{"compound": "Gd3BO3S3", "space_group": "P-1, No. 2", "method": "r²SCAN and PBEsol", "ωLO,max [1/cm]": 1334}
{"compound": "SrGa2Si2O8", "space_group": "C2/c", "method": "DFT (r2SCAN)", "ωLO,max [1/cm]": 1101}
{"compound": "ordered In0.5Al0.5P", "space_group": "I-42d, No. 122", "method": "DFT (r2SCAN)", "ωLO,max [1/cm]": 471}
{"compound": "scheelite-type HfSiO4", "space_group": "I41/a", "method": "DFT (r2SCAN)", "ωLO,max [1/cm]": 1025}